{"formula": "Au7Ag3", "sg": "C2/m", "xc": "r²SCAN", "mass density [g/cm³]": 16.19, "mean distance to the closest neighbouring atom [Å]": 2.885, "Ag–neighbour distance averaged over the 12 closest atoms [Å]": 2.912}
{"formula": "Co6Fe3Y2Lu", "sg": "R-3m", "xc": "r²SCAN", "mass density [g/cm³]": 8.224, "mean distance to the closest neighbouring atom [Å]": 2.543, "a-axis length [Å]": 5.099, "lattice constant c [Å]": 23.52, "Fe–neighbour distance averaged over the 6 closest atoms [Å]": 2.437, "Co–neighbour distance averaged over the 6 closest atoms [Å]": 2.493}
{"formula": "Cs2I3BrF2", "sg": "I4mm", "xc": "HSE06", "mass density [g/cm³]": 4.029, "mean distance to the closest neighbouring atom [Å]": 2.600, "a-axis length [Å]": 6.276, "lattice constant c [Å]": 16.00, "I–neighbour distance averaged over the 2 closest atoms [Å]": 2.619, "Br–neighbour distance averaged over the 2 closest atoms [Å]": 2.801}
{"formula": "Y2Si2O7", "sg": "P43212", "xc": "HSE06", "mass density [g/cm³]": 4.300, "mean distance to the closest neighbouring atom [Å]": 1.732, "a-axis length [Å]": 6.643, "lattice constant c [Å]": 12.11, "Si–neighbour distance averaged over the 4 closest atoms [Å]": 1.636, "measured": "Y2Si2O7 (phase not stated): density 4.06 g/cm³"}